First-principles data

| Formula | Case | Theory | Remark | Fermi-level-independent charge state in the band gap of amorphous InGaZnO4 [e] |
|---|---|---|---|---|
| Al on Ga's site near the interface of amorphous SiO2 on amorphous InGaZnO4 (model 2) | 2.3 Å into the amorphous InGaZnO4 from interface 1 | HSE06 hybrid DFT | one site in one model; shallow levels aren't counted | 0.00 |
| near-interfacial V_O defect containing 2 added F atoms, a-Al2O3 on a-InGaZnO4 | z = 2.4 Å into amorphous InGaZnO4, with z = 0 at interface 1 | HISS | one site in one model; shallow levels aren't counted | 0.00 |
| O vacancy near the amorphous HfO2/amorphous InGaZnO4 interface | a-InGaZnO4 side, 5.1 Å from interface 1, local coordination 2 Ga + 1 In + 1 Zn | TASK | one site in one model; shallow levels aren't counted; the defect moves or rebonds away from this site; a lower structure may be missing | 2 |